First-principles data

GW (G0W0@r2SCAN) predicts that RbYSSe (space group R3m) has a computed minimum direct energy gap of 4.385 eV. HSE gives HfZr3Hg2 (space group P4mm) an enthalpy of formation of -0.23 eV atom⁻¹. HSEsol gives CdPb<sub>3</sub>Se<sub>4</sub> (space group Pm-3m) a computed energy gap of 0.00 eV. AM05 gives ordered Cd<sub>0.4</sub>Zn<sub>0.6</sub>Te (space group I-4m2) (under +1.2% shear between [100] and [001]) an E<sub>strain</sub> of 0.390 meV per atom and a τ of 0.307 GPa. r²SCAN gives GaSiO<sub>3</sub> (space group P-31m) a unit cell dimension a of 4.656 angstrom, a lattice constant c of 6.082 angstrom, a density ρ of 4.241 g/cm³, a mean nearest-neighbour distance of 1.802 angstrom, a min. O–1NN distance of 1.775 angstrom and a longest O bond length in the first coordination shell of 1.910 angstrom. GGA-PBEsol gives B3 magnesium telluride a direction-averaged lattice contribution to the thermal conductivity at room temperature of 11.17 W/(m K) and an average lattice thermal conductivity of the isotopically pure crystal at room temperature of 11.53 W/(m K). r²SCAN predicts that Y2In2S (space group R-3m) (+1% biaxial strain in the (0001) plane) has a DOS near E<sub>F</sub> (about ±0.2 eV) of 0.590 states/eV per atom, an E<sub>strain</sub> of 1.393 meV per atom and an average in-plane stress (tensile positive) of 0.827 GPa. LDA gives Nb<sub>2</sub>CuCS<sub>2</sub> (space group P3m1) ((11-20) biaxial strain, ε = -1.5%) a DOS near E<sub>F</sub> (about ±0.2 eV) of 0.271 states/eV per atom. GGA-PBEsol predicts that BaLaRu2Ge2 (space group P4mm) has a cell volume per atom of 23.6 Å³/atom. LDA predicts that dihafnium sulfide (Hf<sub>2</sub>S) (space group P6<sub>3</sub>/mmc) (+1.2% [11-20] uniaxial strain) has a cell volume per atom of 18.5 Å³/atom. HSE predicts that PdCu<sub>4</sub>Bi (space group F-43m) has a bulk modulus K of 113 GPa. r²SCAN predicts that yttrium oxyselenide (Y<sub>2</sub>O<sub>2</sub>Se) (space group P-3m1) (-3% [11-20] uniaxial strain) (remark: without LO-TO splitting) has a highest-frequency Γ mode without LO–TO splitting of 466 cm^-1. r2SCAN+rVV10+SOC predicts that TaIr<sub>5</sub> (space group Cmmm) has an enthalpy of formation of -0.45 eV atom⁻¹. GGA-PBEsol predicts that BaIr2Co (space group R3m) has a lowest zone-centre optic mode frequency (negative when imaginary) of 49.06 cm^-1. DD-r2SCANH gives Cs<sub>2</sub>AuBr (space group Cmcm) (with the lattice vectors of Cs<sub>2</sub>AuCl) a computed energy gap of 1.74 eV. HSE12s predicts that BaIrSiO<sub>6</sub> (space group P312) has a cell volume per atom of 13.5 Å³/atom.